r2SCAN+rVV10 on rescaled r2SCAN geometries gives P$_\text{i}$ in Pt in #225 (PH$_{3}$ and H$_{2}$ partial pressures of 1 bar each, compound formation neglected) (remark: not checked against measurements; run without spin, though r2SCAN would give the crystal moments; beyond the dilute limit, so only a formal value) a common logarithm of the equilibrium P-to-host atom ratio in solid solution at 800 °C of -1.4.
RPBE on rescaled r2SCAN geometries gives P$_\text{i}$ in ZrN in #225 (P on the N site with the host atom pushed off it, p(P2) = 1 bar, assuming no compound formation) (remark: not checked against measurements) a common logarithm of the equilibrium P-to-host atom ratio in solid solution at 100 °C of -70.6, a common logarithm of the equilibrium P-to-host atom ratio in solid solution at 400 °C of -41.2 and a common logarithm of the equilibrium P-to-host atom ratio in solid solution at 800 °C of -27.5.